DFT results

## BiMg2MnO6 (space group P1)
r2SCAN+U results
shear modulus: 80 GPa
Young's modulus of elasticity: 203 GPa